First-principles data

| Formula | Case | Method | Remark | Density of states within about 0.2 eV of the Fermi level [states/eV per atom] | Spin polarisation near the Fermi level [%] |
|---|---|---|---|---|---|
| Ni3Sn-type Ni3In | (0001)-oriented surface, slab thickness = 6.2 Å | r2SCAN | doubtful | 0.680 | -45.92 |